Simulation summary

| compound | system | functional | remark | ground-state intrinsic atomic orbital (IAO) charge on the silicon atom [e] |
|---|---|---|---|---|
| 4H-SiC(11-20) with an overlayer of SiO2 | Si atom (bonded to 4 C at 1.87 to 1.93 Å; 3.0 Å from the defect's centre; 3.8 Å into the 4H-SiC from the interface) at a Si vacancy (charge +1; spin moment 1 μB; 2.2 Å into the 4H-SiC from the interface) in a stack | DFT-HSE06 | one small model of the interface; includes a wider rearrangement of the stack; atoms move off their sites | 1.05 |